Calculated properties

a-Al$_2$O$_3$ with an OH site density of 7.2 sites/nm², reaction O-H* + MoF6 → O-MoF5* + HF at a full inhibitor layer of (dimethylamino)trimethylsilane (bound by SiMe3(NMe2) + H* → SiC3H9* + C2H7N; 2.7 per nm²), less one molecule per cell,, A = 1.11 nm² per cell
functional: rev-vdW-DF2//r²SCAN+rVV10
remark: not checked against measurements; one patch of a glass that a learned potential made; the slab has a lower form
E$_{TS}$ − E(separated reactants): -0.08 eV
activation energy from the adsorbed state: 0.63 eV
shift of the transition-state energy by the inhibitor, inhibited less uninhibited surface, each at its best site: 0.76 eV
ΔE, separated reactants → adsorbed products: -1.34 eV
overall reaction energy, separated reactants to separated products: -1.01 eV

bare TiN(100), reaction SiH2I2 → SiH2I* + I* at a full inhibitor layer of butanethiol (bound by BuSH → C4H9S* + ½ H2; 5.6 per nm²), less one molecule per cell,, 1.78 nm² cell
functional: r²SCAN+rVV10
remark: not checked against measurements; the reference layer relaxed to a lower form; the top may be a constrained point on the way into the layer
E$_{TS}$ − E(separated reactants): -0.03 eV

clean Mo(110), reaction C5H7O2* + H2O → Hacac + OH* at a full inhibitor layer of acetylacetone (enol) (bound by Hacac → C5H7O2* + ½ H2; 3.3 per nm²), A = 1.54 nm² per cell
functional: r²SCAN+rVV10
remark: this method missed its lab check on layers' densities and losses; a higher saddle may lie on the way; the reference surface relaxed to a lower form
E$_{TS}$ − E(separated reactants): 0.31 eV

PSG with a 1:8 P:Si atomic ratio (modeled as Si$_{32}$P$_4$O$_{74}$), reaction Si-O + NH3 → Si-NH2 + H-O of one molecule with one Si-O bond, for one representative 1.6 Å Si–O bond, attacked Si coordinated by 4 O, leaving O by 2 Si, Si–O–Si angle 161°
functional: r²SCAN+rVV10
remark: barely checked against measurements; the glass is a bond-switching model; probably about 0.2 eV too low, to judge by coupled cluster on molecules; the attacked bond doesn't fully break
energy of the transition state with respect to the separated reactants (free molecule and glass): 1.95 eV
ΔE‡ relative to the molecule's lowest minimum beside the bond: 2.38 eV

a-InGaZnO$_4$ with an OH site density of 6.9 sites/nm², reaction [C4H9S]* + Hf(NMe2)4 → NMe2* + [C4H9S]Hf(NMe2)3 (Hf(NMe2)4 = tetrakis(dimethylamido)hafnium) at a full inhibitor layer of butanethiol (bound by BuSH + OH* → C4H9S* + H2O; 5.2 per nm²), A = 1.16 nm² per cell
functional: HSE06-D3(BJ)//r²SCAN+rVV10
remark: not checked against measurements; a higher saddle may lie on the way; from a constrained structure, not a true saddle; one patch of a glass that a learned potential made; the slab has a lower form
E$_{TS}$ − E(separated reactants): 1.86 eV
activation energy from the adsorbed state: 2.59 eV

clean Ru(0001), reaction Hf(NMe2)4 → Hf(NMe2)3* + NMe2* (Hf(NMe2)4 = tetrakis(dimethylamido)hafnium) at a full inhibitor layer of pyridine (bound by pyridine → pyridine*; 2.5 per nm²), A = 1.57 nm² per cell
functional: optB88-vdW//r²SCAN+rVV10
remark: not checked against measurements; from a constrained structure, not a true saddle
E$_{TS}$ − E(separated reactants): 1.51 eV
activation energy from the adsorbed state: 2.57 eV
shift of the transition-state energy by the inhibitor, inhibited less uninhibited surface, each at its best site: 4.07 eV

bare W(110), reaction [C5H4N]* + Hf(MeCp)2Me(OMe) → Me* + [C5H4N]Hf(MeCp)2(OMe)* (Hf(MeCp)2Me(OMe) = methoxo(methyl)bis(methylcyclopentadienyl)hafnium) at a full inhibitor layer of pyridine (bound by pyridine → C5H4N* + ½ H2; 4.7 per nm²), 1.48 nm² cell
functional: r²SCAN+rVV10
remark: not checked against measurements; from a constrained structure, not a true saddle
E$_{TS}$ − E(separated reactants): 3.31 eV
activation energy from the adsorbed state: 4.02 eV

a-HfO$_2$ with an OH site density of 6.7 sites/nm², reaction O-H* + Hf(NMe2)4 → O-Hf(NMe2)3* + HNMe2 (Hf(NMe2)4 = tetrakis(dimethylamido)hafnium) at a full inhibitor layer of (diethylamino)trimethylsilane (bound by SiMe3(NEt2) + H* → SiC3H9* + C4H11N; 2.5 per nm²), less one molecule per cell,, A = 1.19 nm² per cell
functional: optB88-vdW//r²SCAN+rVV10
remark: not checked against measurements; from a constrained structure, not a true saddle; one patch of a glass that a learned potential made; the top may be a constrained point on the way into the layer
E$_{TS}$ − E(separated reactants): -1.02 eV
shift of the transition-state energy by the inhibitor, inhibited less uninhibited surface, each at its best site: 0.99 eV

a-TiO$_2$ with an OH site density of 4.1 sites/nm², reaction [C2H3O2]* + HfCl4 → Cl* + [C2H3O2]HfCl3* at a full inhibitor layer of acetic acid (bound by AcOH + OH* → C2H3O2* + H2O; 4.1 per nm²), less one molecule per cell,, A = 1.46 nm² per cell
functional: HSE06-D3(BJ)//r²SCAN+rVV10
remark: not checked against measurements; one patch of a glass that a learned potential made
E$_{TS}$ − E(separated reactants): -0.43 eV
activation energy from the adsorbed state: 0.92 eV
ΔE, separated reactants → adsorbed products: -1.44 eV

amorphous SiO2 with 4.1 OH per nm², reaction [C6H4N3]* + MoCl5 → Cl* + [C6H4N3]MoCl4 at a full inhibitor layer of benzotriazole (bound by benzotriazole + OH* → C6H4N3* + H2O; 2.1 per nm²), less one molecule per cell,, 1.45 nm² cell
functional: optB88-vdW//r²SCAN+rVV10
remark: not checked against measurements; from a constrained structure, not a true saddle; one patch of a glass that a learned potential made; the reference layer relaxed to a lower form; the slab has a lower form
E$_{TS}$ − E(separated reactants): 0.70 eV
activation energy from the adsorbed state: 1.79 eV

hydrogenated amorphous silicon carbonitride (SiCN:H) with 21% H (modelled as Si46N32C26H28), reaction Si-H + H2O → Si-OH + H2 of one molecule with one Si-H bond, at one 1.48 Å bond picked as typical, with the attacked Si bonded to 1 H, 1 N and 2 C, and the leaving H to 1 Si
functional: r²SCAN+rVV10
remark: barely checked against measurements; the glass is a bond-switching model; this glass's gap and easiest reactions may be those of defects; probably about 0.2 eV too low, to judge by coupled cluster on molecules
energy of the transition state with respect to the separated reactants (free molecule and glass): 1.22 eV
ΔE‡ relative to the molecule's lowest minimum beside the bond: 1.73 eV

bare Co(0001), reaction Ru(EtCp)2 → C14H17Ru* + H* (by C-H scission; Ru(EtCp)2 = bis(ethylcyclopentadienyl)ruthenium) at a full inhibitor layer of (dimethylamino)trimethylsilane (bound by SiMe3(NMe2) → SiC5H14N* + ½ H2; 2.0 per nm²), less one molecule per cell,, 1.47 nm² cell
functional: optB88-vdW//r²SCAN+rVV10
remark: not checked against measurements; the top may be a constrained point on the way into the layer
E$_{TS}$ − E(separated reactants): -0.21 eV
activation energy from the adsorbed state: 1.29 eV
shift of the transition-state energy by the inhibitor, inhibited less uninhibited surface, each at its best site: 0.24 eV

clean Pt(111), reaction MoO2Cl2 → MoO2Cl* + Cl* at a full inhibitor layer of 3-hexyne (bound by hexyne → C6H9* + ½ H2; 3.0 per nm²), A = 1.67 nm² per cell
functional: optB88-vdW//r²SCAN+rVV10
remark: not checked against measurements; an unconfirmed saddle
E$_{TS}$ − E(separated reactants): 1.48 eV
activation energy from the adsorbed state: 2.31 eV
shift of the transition-state energy by the inhibitor, inhibited less uninhibited surface, each at its best site: 2.58 eV

amorphous Si$_3$N$_4$ with 4.3×10¹⁴ cm⁻² NH$_2$ and 4.3×10¹⁴ cm⁻² NH, reaction [C5H7O2]* + Ru(tmm)(CO)3 → [C5H7O2]Ru(tmm)(CO)2* + CO (Ru(tmm)(CO)3 = tricarbonyl(trimethylenemethane)ruthenium) at a full inhibitor layer of acetylacetone (enol) (bound by Hacac + NH2* → C5H7O2* + NH3; 3.4 per nm²), A = 1.16 nm² per cell
functional: ωB97M-V//r²SCAN+rVV10
remark: not checked against measurements; from a constrained structure, not a true saddle; its edge-sharing tetrahedra may be unusually reactive; one patch of a glass that a learned potential made; the slab has a lower form
E$_{TS}$ − E(separated reactants): 1.45 eV
activation energy from the adsorbed state: 1.99 eV

organosilicate glass (SiCOH) with CH2 as a quarter of its bridges (modelled as Si32C16O48H32), reaction Si-C + HF → Si-F + H-C of one molecule with one Si-C bond, at one 1.87 Å bond picked for a low product, with the attacked Si bonded to 2 O and 2 C, and the leaving C to 2 H and 2 Si at angles of 107°, 111° and 116° to the bond
functional: rev-vdW-DF2 on r²SCAN+rVV10 geometries
remark: barely checked against measurements; the glass is a bond-switching model; probably about 0.2 eV too low, to judge by coupled cluster on molecules
energy of the transition state with respect to the separated reactants (free molecule and glass): 1.29 eV
ΔE‡ relative to the molecule's lowest minimum beside the bond: 1.76 eV

amorphous-phase MgSiO$_3$, reaction Si-O + H2O → Si-OH + H-O of one molecule with one Si-O bond, attack at Si with 4 O nearest neighbors, breaking a typical 1.62 Å bond to O, which has 1 Si and 2 Mg neighbors and bond angles of 98° and 130° with that bond
functional: r²SCAN on r²SCAN+rVV10 geometries
remark: barely checked against measurements; a learned potential made the glass; other bonds change too; probably about 0.2 eV too low, to judge by coupled cluster on molecules; the search is unsure in glasses with a metal; the attacked bond doesn't fully break
energy of the transition state with respect to the separated reactants (free molecule and glass): 1.81 eV

Si$_{28}$B$_6$P$_4$O$_{75}$ model of BPSG with three B and two P for every 14 Si, reaction Si-O + HF → Si-F + H-O of one molecule with one Si-O bond, attack on the Si of an SiO4 unit at one 1.63 Å bond chosen for a low saddle point, leaving O shared by 2 Si with a bridging angle of 126°
functional: r²SCAN+rVV10
remark: barely checked against measurements; the glass is a bond-switching model; probably about 0.2 eV too low, to judge by coupled cluster on molecules; the highest of 2 saddles
energy of the transition state with respect to the separated reactants (free molecule and glass): 0.48 eV
ΔE‡ relative to the molecule's lowest minimum beside the bond: 0.80 eV

hydroxylated monoclinic ZrO$_2$(-111) facet bearing 4.5 bridging OH groups per square nanometer, reaction O-H* + Ru(tmm)(CO)3 → O-Ru(CO)3(tmm·H)* (Ru(tmm)(CO)3 = tricarbonyl(trimethylenemethane)ruthenium) at a full inhibitor layer of butanal (bound by butanal + H* → C4H9O*; 3.0 per nm²), A = 1.33 nm² per cell
functional: ωB97M-V//r²SCAN+rVV10
remark: not checked against measurements; from a constrained structure, not a true saddle; the true top may be higher
E$_{TS}$ − E(separated reactants): 1.09 eV
activation energy from the adsorbed state: 1.76 eV
shift of the transition-state energy by the inhibitor, inhibited less uninhibited surface, each at its best site: 0.64 eV

amorphous WO$_3$ with 4.1 × 10¹⁴ OH/cm² (model of W native oxide), reaction Ru(PhEt)(Et-chd) → Ru(PhEt)* + Et-chd (Ru(PhEt)(Et-chd) = (1-ethyl-1,4-cyclohexadiene)(ethylbenzene)ruthenium), A = 1.46 nm² per cell
functional: optB88-vdW//r²SCAN+rVV10
remark: r2SCAN+rVV10 missed its lab check on barriers; a lower path may exist; from a constrained structure, not a true saddle; may be too low, as electrons probably enter the slab's coarsely sampled conduction band; one patch of a glass that a learned potential made
E$_{TS}$ − E(separated reactants): -0.47 eV

Si(111) with one H bonded to every outermost Si atom, etch step I(g) → I (on the site's own Ge), with the surface's Ge-I parted (the first reaction of I• near the Ge-Si back bond of (*Si)GeI3), surface area of 1.15 nm² per cell
functional: HSE06-D3(BJ)//r²SCAN+rVV10
remark: this method missed its lab check on barriers; a barrierless path may exist; another bond may react more easily; its electronic state is in doubt; semilocal DFT tends to lower or remove radicals' barriers; without the halogen atom's spin-orbit coupling
transition-state energy vs. reactants at infinite separation: 0.39 eV

a-Ta$_2$O$_5$ with an OH site density of 4.7 sites/nm², reaction O-[C4H12NSi]* + Hf(NMe2)4 → O-Hf(NMe2)3* + [C4H12NSi]NMe2 (Hf(NMe2)4 = tetrakis(dimethylamido)hafnium) at a full inhibitor layer of bis(dimethylamino)dimethylsilane (bound by SiMe2(NMe2)2 + H* → SiC4H12N* + C2H7N; 3.1 per nm²), less one molecule per cell,, A = 1.27 nm² per cell
functional: optB88-vdW//r²SCAN+rVV10
remark: not checked against measurements; from a constrained structure, not a true saddle; one patch of a glass that a learned potential made; other bonds change too; the slab has a lower form; the true top may be higher
E$_{TS}$ − E(separated reactants): 0.32 eV
activation energy from the adsorbed state: 1.44 eV

amorphous MoO$_3$ with 4.1 OH/nm² (model of the native oxide on Mo), reaction [C2H5O]* + MoCl5 → Cl* + [C2H5O]MoCl4 at a full inhibitor layer of ethanol (bound by EtOH + OH* → C2H5O* + H2O; 3.4 per nm²), less one molecule per cell,, A = 1.46 nm² per cell
functional: optB88-vdW//r²SCAN+rVV10
remark: not checked against measurements; one patch of a glass that a learned potential made
E$_{TS}$ − E(separated reactants): -0.77 eV
activation energy from the adsorbed state: 0.80 eV
overall reaction energy, separated reactants to separated products: -0.16 eV

amorphous-phase Si$_2$N$_2$O, reaction Si-N + NH3 → Si-NH2 + H-N of one molecule with one Si-N bond, attack at Si bearing 1 O and 3 N, one 1.69 Å bond chosen as representative, leaving N attached to 3 Si with its other bonds 90° and 156° from it
functional: r²SCAN+rVV10
remark: barely checked against measurements; a learned potential made the glass; probably about 0.2 eV too low, to judge by coupled cluster on molecules; the attacked bond doesn't fully break; a higher saddle may lie on the way
energy of the transition state with respect to the separated reactants (free molecule and glass): 2.43 eV
ΔE‡ relative to the molecule's lowest minimum beside the bond: 1.51 eV

a-SiC:H (42 at.% H, Si$_{40}$C$_{44}$H$_{60}$), reaction Si-Si + HF → Si-F + H-Si of one molecule with one Si-Si bond, one bond selected for low TS energy, r = 2.47 Å, CN(attacked Si) = 3 C + 1 Si, CN(leaving Si) = 3 C + 1 Si, angles to the bond at the leaving atom 101°, 110° and 119°
functional: r²SCAN+rVV10
remark: barely checked against measurements; the glass is a bond-switching model; other bonds change too; probably about 0.2 eV too low, to judge by coupled cluster on molecules
energy of the transition state with respect to the separated reactants (free molecule and glass): 0.87 eV
ΔE‡ relative to the molecule's lowest minimum beside the bond: 0.68 eV